Simulation summary

* tetragonal MoRu3Si2 (space group P4/mmm): PET-OMAD-S (machine-learned potential) cell volume per atom 12.9 Å^3/atom
* monoclinic Cd4HgS4Se (space group Cm): Stillinger-Weber (force field) cell volume per atom 25.5 Å^3/atom